formula; system; functional; remark; result
the reaction Ir(CH2CHCH2)(CO)3* + O* → Ir(CH2CHCH2)(CO)2* + CO2* on Ir(211) precovered with 7.7 O per nm²; 1.82 nm² cell; RPBE//rev-vdW-DF2; "an adsorbed state may be short-lived; it may split as it lands; the barrier may be too high, as the path starts above the reactants' lowest state; a lower path, on which other bonds change too, may exist"; energy barrier measured from the isolated adsorbed reactants 1.61 eV
Al(CH₃)₂ + NiCl₂ → Al(CH₃)₂Cl + NiCl reaction with all species adsorbed on Al-terminated NiAl(100); -; r2SCAN+rVV10//rev-vdW-DF2; "the same calculation in rev-vdW-DF2 missed its lab check; close to its periodic image, so may depend on the cell's size; further bonds break past the saddle"; energy barrier measured from the isolated adsorbed reactants 0.53 eV
step from cyclo[CH(O)CHCHCH₂CHCH]* and O* (initial state) to cyclo[CH(O)CHCHCHCHCH]* and OH* (final state) on the Rh(100) facet; -; rev-vdW-DF2; this method missed its lab check; energy barrier measured from the isolated adsorbed reactants 1.00 eV
reaction Al(C₂H₅)₃* + CuI* → Al(C₂H₅)₃I* + Cu* on Al/Cu-terminated θ-CuAl₂(101); -; optB88-vdW//rev-vdW-DF2; "the same calculation in rev-vdW-DF2 missed its lab check; only an estimate, as no saddle converged"; energy barrier measured from the isolated adsorbed reactants 1.12 eV
surface reaction TaCl₅* + Al* ⟶ TaCl₄* + AlCl* over Al-terminated Al₃Ta(110) with 17.2 nm⁻² of preadsorbed Al; slab area 1.4 × 10⁻¹⁴ cm² per cell; r2SCAN+rVV10//rev-vdW-DF2; "the same calculation in rev-vdW-DF2 missed its lab check on clean surfaces' barriers; an adsorbed state may be short-lived"; energy barrier measured from the isolated adsorbed reactants 0.31 eV
adsorbed H₂ reacting with adsorbed Cl to give adsorbed HCl plus adsorbed H on the Al/Sc-terminated (111) surface of Al₃Sc precovered with 8.6 Cl per nm²; slab area 1.16 × 10⁻¹⁴ cm² per cell; rev-vdW-DF2; this method missed its lab check on clean surfaces' barriers; "energy barrier measured from the isolated adsorbed reactants 1.35 eV; activation barrier for the back reaction starting from separately adsorbed products 0.49 eV"
the reaction MoOCl4* + SiCl3* → MoOCl3* + SiCl4* on Si-terminated Mo5Si3(110); -; rev-vdW-DF2; "this method missed its lab check; the barrier may be too low, as DFT didn't follow the whole path; a much lower path may exist"; energy barrier measured from the isolated adsorbed reactants 1.26 eV
step in which adsorbed WBr₅ and adsorbed B react to give adsorbed WBr₄ and adsorbed BBr on W(110); -; rev-vdW-DF2; "this method missed its lab check; close to its periodic image, so may depend on the cell's size; the path's real top is probably higher; only an estimate, as no saddle converged; further bonds break past the saddle"; energy barrier measured from the isolated adsorbed reactants 0.41 eV
the reaction CH3OH* + O* → CH3O* + OH* on Ru(10-15) precovered with 8.9 O per nm²; 1.35 nm² cell; optB88-vdW//rev-vdW-DF2; "the same calculation in rev-vdW-DF2 missed its lab check on clean surfaces' barriers; the layer rearranges into a higher form than its reference, and a lower one may exist; the search may have missed a lower arrangement of the layer; a lower minimum lies just before the saddle; the top lies below the separated reactants or products"; energy barrier measured from the isolated adsorbed reactants -0.11 eV
reaction Ni(Cp)* + H* → Ni* + CpH* on Al-terminated Ni2Al3(10-11); -; r2SCAN+rVV10//rev-vdW-DF2; "the same calculation in rev-vdW-DF2 missed its lab check; the saddle is only one stage's, and another may be higher; DFT didn't follow the whole path"; energy barrier measured from the isolated adsorbed reactants 2.76 eV
reaction Cu(P(CH3)3)(Cp)* + O* → Cu(cyclo[CCHCHCHCH])(P(CH3)3)* + OH* on Cu(111); -; RPBE//rev-vdW-DF2; -; energy barrier measured from the isolated adsorbed reactants 0.78 eV
reaction Al(CH3CH(CH2)CH3)3F* + ZrF3* → Al(CH3CH(CH2)CH3)2F* + Zr(CH3CH(CH2)CH3)F3* on Al-terminated D023-ZrAl3(110); -; RPBE//rev-vdW-DF2; the barrier may be too low, as DFT didn't follow the whole path; energy barrier measured from the isolated adsorbed reactants 0.80 eV
the reaction Hf(CH3O)* + H* → Hf* + CH3OH* on Hf/N-terminated HfN(100); -; rev-vdW-DF2; "this method missed its lab check; the saddle is only one stage's, and another may be higher; DFT didn't follow the whole path"; energy barrier measured from the isolated adsorbed reactants 2.58 eV
the reaction TiF4* + H* → TiF3* + HF* on Si-terminated C54-TiSi2(111) precovered with 17.6 H per nm²; 1.36 nm² cell; r2SCAN+rVV10//rev-vdW-DF2; "the same calculation in rev-vdW-DF2 missed its lab check on clean surfaces' barriers; the surface itself rearranges; the layer has a lower arrangement that the search missed; the barrier may be too high, as the path starts above the reactants' lowest state; the layer rearranges into a higher form than its reference, and a lower one may exist; the search may have missed a lower arrangement of the layer; may include a further rebuilding of the surface; a lower path, on which other bonds change too, may exist; the barrier may be too low, as DFT didn't follow the whole path"; energy barrier measured from the isolated adsorbed reactants 2.90 eV
surface reaction TaI₅* + Si* ⟶ TaI₄* + SiI* over Si-terminated TaSi₂(10-12) with 11.8 nm⁻² of preadsorbed Si; slab area 1.53 × 10⁻¹⁴ cm² per cell; optB88-vdW//rev-vdW-DF2; "the same calculation in rev-vdW-DF2 missed its lab check on clean surfaces' barriers; an adsorbed state may be short-lived; the surface itself rearranges; the barrier may be too high, as the path starts above the reactants' lowest state"; energy barrier measured from the isolated adsorbed reactants 0.84 eV
reaction Ni(tmeda)Cl2* + Si* → Ni(tmeda)Cl* + SiCl* on Ni/Si-terminated NiSi(111) precovered with 2.6 Si per nm²; 1.54 nm² cell, tmeda: tetramethylethylenediamine; r2SCAN+rVV10//rev-vdW-DF2; "the same calculation in rev-vdW-DF2 missed its lab check on clean surfaces' barriers; an adsorbed state may be short-lived; further bonds break past the saddle"; energy barrier measured from the isolated adsorbed reactants 0.81 eV
formation of TaNCl₂* and CH₄* from Ta(CH₃)NCl₂* and H* on the nitrogen-terminated (10-11) facet of ε-TaN; -; optB88-vdW//rev-vdW-DF2; the same calculation in rev-vdW-DF2 missed its lab check; energy barrier measured from the isolated adsorbed reactants 1.73 eV
adsorbed H₂ reacting with adsorbed Cl to give adsorbed HCl plus adsorbed H on the Al/Ir-terminated (110) surface of IrAl precovered with 7.8 Cl per nm²; slab area 1.02 × 10⁻¹⁴ cm² per cell; RPBE//rev-vdW-DF2; the layer rearranges into a higher form than its reference, and a lower one may exist; "energy barrier measured from the isolated adsorbed reactants 1.24 eV; activation barrier for the back reaction starting from separately adsorbed products 2.20 eV"
the reaction Sc(acac)3* + H* → Sc(acac)2* + Hacac* on Sc/Si-terminated ScSi(010) (axes c < a < b); Hacac: acetylacetone (enol), acac: acetylacetonate; r2SCAN+rVV10//rev-vdW-DF2; the same calculation in rev-vdW-DF2 missed its lab check; energy barrier measured from the isolated adsorbed reactants 2.81 eV
elementary step HCOOH* + iPr-amd* → HCOO* + HiPr-amd* over Co(0001); HiPr-amd: N,N'-diisopropylacetamidine, iPr-amd: N,N'-diisopropylacetamidinate; optB88-vdW//rev-vdW-DF2; the same calculation in rev-vdW-DF2 missed its lab check; energy barrier measured from the isolated adsorbed reactants 0.35 eV
reaction of adsorbed HI with adsorbed O to give adsorbed OH and adsorbed I on Mo(110) pre-covered with 10.7 O atoms per nm²; slab area 1.12 × 10⁻¹⁴ cm² per cell; RPBE//rev-vdW-DF2; the layer has a lower arrangement that the search missed; "energy barrier measured from the isolated adsorbed reactants 0.99 eV; activation barrier for the back reaction starting from separately adsorbed products 1.96 eV; transition-state energy relative to that on the clean surface, both referenced to the gas phase 1.39 eV"
surface reaction MoF₅* + H* ⟶ MoF₄* + HF* over Si-terminated Mo₃Si(110) with 14.8 nm⁻² of preadsorbed H; slab area 1.35 × 10⁻¹⁴ cm² per cell; optB88-vdW//rev-vdW-DF2; "the same calculation in rev-vdW-DF2 missed its lab check on clean surfaces' barriers; the layer rearranges into a higher form than its reference, and a lower one may exist; it may split as it lands; only an estimate, as no saddle converged"; energy barrier measured from the isolated adsorbed reactants 2.20 eV
surface reaction Al(N(CH₃)₂)(ads) + H(ads) → Al(ads) + HN(CH₃)₂(ads) on RuAl(110) with Al/Ru termination; -; optB88-vdW//rev-vdW-DF2; "the same calculation in rev-vdW-DF2 missed its lab check; the saddle is only one stage's, and another may be higher; DFT didn't follow the whole path"; energy barrier measured from the isolated adsorbed reactants 1.28 eV
the reaction Co(Me-amd)2* + H* → Co(Me-amd)* + HMe-amd* on Co/Si-terminated CoSi2(110); HMe-amd: N,N'-dimethylacetamidine, Me-amd: N,N'-dimethylacetamidinate; RPBE//rev-vdW-DF2; "the saddle is only one stage's, and another may be higher; DFT didn't follow the whole path"; energy barrier measured from the isolated adsorbed reactants 1.01 eV
reaction Si₃H₈* + Br* → SiH₃SiH₂SiH₂* + HBr* on Si-terminated tetragonal MoSi₂(112) precovered with 6.5 Br per nm²; slab area 1.24 × 10⁻¹⁴ cm² per cell; rev-vdW-DF2; "this method missed its lab check on clean surfaces' barriers; the surface itself rearranges; the layer has a lower arrangement that the search missed; the barrier may be too high, as the path starts above the reactants' lowest state; the layer rearranges into a higher form than its reference, and a lower one may exist"; energy barrier measured from the isolated adsorbed reactants 2.30 eV
reaction ZrCl₄* + SiI₃* → ZrCl₃* + SiClI₃* on ZrSi₂(021) with Si termination (axis convention c < a < b); -; optB88-vdW//rev-vdW-DF2; "the same calculation in rev-vdW-DF2 missed its lab check; close to its periodic image, so may depend on the cell's size; only an estimate, as no saddle converged; further bonds break past the saddle"; energy barrier measured from the isolated adsorbed reactants 1.02 eV
the reaction HfCp2Cl2* + SiI3* → HfCp2Cl* + SiClI3* on Si-terminated HfSi(210) (axes b < c < a); -; rev-vdW-DF2; "this method missed its lab check; an adsorbate has partly split; only an estimate, as no saddle converged"; energy barrier measured from the isolated adsorbed reactants 1.56 eV
reaction H2* + Cl* → HCl* + H* on Si-terminated MnP-type RhSi(011) (axes b < a < c) precovered with 8.8 Cl per nm²; slab area 1.58 × 10⁻¹⁴ cm² per cell; rev-vdW-DF2; this method missed its lab check on clean surfaces' barriers; "energy barrier measured from the isolated adsorbed reactants 0.69 eV; activation barrier for the back reaction starting from separately adsorbed products 0.65 eV"